Task: estimate the r²SCAN result for Ruddlesden–Popper Ba3Sn2O7.
Answer: mean net atomic charge of Ba from Bader analysis 1.56 e, mean net atomic charge of Sn from Bader analysis 2.55 e and mean net atomic charge of O from Bader analysis -1.40 e

Q: What does r²SCAN give for Sc2Rh5ZnB2 (P4/mbm)?
A: The mean net atomic charge of Sc from Bader analysis is 1.64 e, the mean net atomic charge of Rh from Bader analysis is -0.67 e, the mean net atomic charge of Zn from Bader analysis is 0.27 e and the mean net atomic charge of B from Bader analysis is -0.10 e.

Task: estimate the r²SCAN+rVV10 result for CsLiAs (C2/m, monoclinic).
Answer: mean net atomic charge of Cs from Bader analysis 0.64 e, mean net atomic charge of Li from Bader analysis 0.86 e and mean net atomic charge of As from Bader analysis -1.50 e

Task: estimate the r²SCAN result for Au7ZnAl2 (I4/mmm, tetragonal).
Answer: mean net atomic charge of Au from Bader analysis -0.70 e, mean net atomic charge of Zn from Bader analysis 0.70 e and mean net atomic charge of Al from Bader analysis 2.08 e

Task: estimate the r²SCAN+rVV10 result for La6P5 (C2/m, monoclinic).
Answer: mean net atomic charge of La from Bader analysis 1.54 e and mean net atomic charge of P from Bader analysis -1.81 e

Task: estimate the r²SCAN result for Hf2GaGe (P21/m, monoclinic).
Answer: mean net atomic charge of Hf from Bader analysis 1.37 e, mean net atomic charge of Ga from Bader analysis -1.18 e and mean net atomic charge of Ge from Bader analysis -1.55 e

Q: What does r²SCAN give for Sr2Zn4In3Al (P-4m2, tetragonal)?
A: The mean net atomic charge of Sr from Bader analysis is 1.37 e, the mean net atomic charge of Zn from Bader analysis is -0.46 e, the mean net atomic charge of In from Bader analysis is -0.41 e and the mean net atomic charge of Al from Bader analysis is 0.31 e.

Task: estimate the r²SCAN result for SrNiZr2N4 (Cmcm, orthorhombic).
Answer: mean net atomic charge of Sr from Bader analysis 1.48 e, mean net atomic charge of Ni from Bader analysis 0.74 e, mean net atomic charge of Zr from Bader analysis 2.29 e and mean net atomic charge of N from Bader analysis -1.70 e